Calculated properties

Within r2SCAN+rVV10, a short-circuited TiN(111)/Hf0.5Zr0.5O2(001)/TiN(111) capacitor with a polar Pca2_1 film and Ti-terminated electrodes (8 cation planes thick, ordered alloy, rock-salt TiN strained to fit the film, abrupt single-domain model, polarization counted from cubic fluorite, polarized from bottom to top, with one added H atom between cation planes 2 and 3 from the bottom, one per 79 Å², neutral cell, planes counted from the interface that the polarization points away from) (remark: not checked against measurements; the defect may be spread over several sites; the film became distorted at an interface) is found to have a DOS at the Fermi level in cation layer 7 of 0.089 per eV per cation and a DOS at the Fermi level in cation layer 8 of 0.36 per eV per cation.
Within r2SCAN+rVV10, the Mo/o-Hf0.5Zr0.5O2/Mo stack in short circuit ((001)-oriented Pca2_1 film, (110)-oriented metal) (8 cation planes thick, ordered alloy, bcc Mo strained to fit the film, abrupt single-domain model, polarization counted from cubic fluorite, with Sc in place of all the outermost cations and 1/2 O removed for each outermost cation at its top interface, polarized away from the top interface, planes counted from the interface that the polarization points away from) (remark: not checked against measurements) is found to have a DOS at the Fermi level in cation layer 7 of 0.0081 per eV per cation and a DOS at the Fermi level in cation layer 8 of 0.18 per eV per cation.
Within r2SCAN+rVV10, the Mo/o-HfO2/Mo stack in short circuit ((001)-oriented Pca2_1 film, (110)-oriented metal) (8 cation planes thick, bcc Mo strained to fit the film, abrupt single-domain model, polarization counted from cubic fluorite, with 1 O removed for each outermost cation at its top interface, polarized toward the top interface, planes counted from the interface that the polarization points away from) (remark: not checked against measurements) is found to have a DOS at the Fermi level in cation layer 7 of 0.053 per eV per cation and a DOS at the Fermi level in cation layer 8 of 0.38 per eV per cation.
Within r2SCAN+rVV10, a shorted capacitor of polar (Pca21) Hf0.5Zr0.5O2 (001) on Ti-ended TiN(111) and under Ta-ended TaN(111) (8 cation planes thick, ordered alloy, rock-salt TiN and rock-salt TaN strained to fit the film, abrupt single-domain model, polarization counted from cubic fluorite, polarized toward the top interface, planes counted from the interface that the polarization points away from) (remark: not checked against measurements) is found to have a DOS at the Fermi level in cation layer 7 of 0.0080 per eV per cation and a DOS at the Fermi level in cation layer 8 of 0.19 per eV per cation.
Within r2SCAN+rVV10, a shorted capacitor with a tetragonal BaTiO3 (001) ferroelectric layer (P4mm) on SrRuO3(001) with SrO termination and under Al(001) (17-cation-plane film with TiO2 terminations, cubic-perovskite SrRuO3 and fcc Al matched to the film in-plane lattice, sharp interfaces, single domain, P pointing toward the bottom interface, planes counted from the top) (remark: not checked against measurements; an electrode reconstructed) is found to have a DOS at the Fermi level in cation layer 7 of 0.11 per eV per cation, a DOS at the Fermi level in cation layer 8 of 0.0010 per eV per cation, a DOS at the Fermi level in cation layer 9 of 0.049 per eV per cation, a DOS at the Fermi level in cation layer 10 of 0.00047 per eV per cation, a DOS at the Fermi level in cation layer 11 of 0.022 per eV per cation and a DOS at the Fermi level in cation layer 12 of 0.00021 per eV per cation.
a shorted capacitor of tetragonal (P4mm) KNbO3 (001) between Ru-ended RuAl(001) electrodes (16 cation planes thick, ending in NbO2 below and KO above, CsCl-type RuAl strained to fit the film, abrupt single-domain model, polarized toward the top interface, planes counted from the interface that the polarization points away from) was studied in r2SCAN+rVV10 (remark: not checked against measurements; the electrode is strained by up to 5.8%), where its DOS at the Fermi level in cation layer 7 equals 0.00021 per eV per cation, its DOS at the Fermi level in cation layer 8 equals 5e-06 per eV per cation, its DOS at the Fermi level in cation layer 9 equals 0.00037 per eV per cation, its DOS at the Fermi level in cation layer 10 equals 1.7e-05 per eV per cation, its DOS at the Fermi level in cation layer 11 equals 0.0021 per eV per cation and its DOS at the Fermi level in cation layer 12 equals 0.00014 per eV per cation.
a short-circuited RuO2(100)/HfO2(001)/RuO2(100) capacitor with a polar Pca2_1 film and O-terminated electrodes (8 cation planes thick, rutile RuO2 strained to fit the film, abrupt single-domain model, polarization counted from cubic fluorite, polarized from bottom to top, with one O moved from the film's outermost layer into the electrode at the bottom interface, one per 79 Å², neutral cell, planes counted from the interface that the polarization points away from) was studied in r2SCAN+rVV10 (remark: not checked against measurements; an electrode reconstructed), where its DOS at the Fermi level in cation layer 7 equals 0.0027 per eV per cation and its DOS at the Fermi level in cation layer 8 equals 0.060 per eV per cation.
Within r2SCAN+rVV10, a capacitor at V = 0 (film: wurtzite Al0.67Sc0.33N (0001), both electrodes: TiN (111) with Ti termination) (8 cation planes thick, ordered alloy with zigzag chains of the rarer cation, rock-salt TiN strained to fit the film, abrupt single-domain model, with Hf in place of all the outermost cations at its top interface, polarized away from the top interface, planes counted from the interface that the polarization points away from) (remark: not checked against measurements; the electrode is strained by up to 5.6%) is found to have a DOS at the Fermi level in cation layer 7 of 0.0061 per eV per cation and a DOS at the Fermi level in cation layer 8 of 0.022 per eV per cation.
a wurtzite Al0.67Sc0.33N(0001) film sandwiched between two W(110) electrodes under short-circuit boundary conditions (8 cation planes thick, ordered alloy with zigzag chains of the rarer cation, bcc W strained to fit the film, abrupt single-domain model, with 2/3 N added for each outermost cation at its top interface, polarized toward the top interface, planes counted from the interface that the polarization points away from) was studied in r2SCAN+rVV10 (remark: not checked against measurements), where its DOS at the Fermi level in cation layer 7 equals 0.0036 per eV per cation and its DOS at the Fermi level in cation layer 8 equals 0.029 per eV per cation.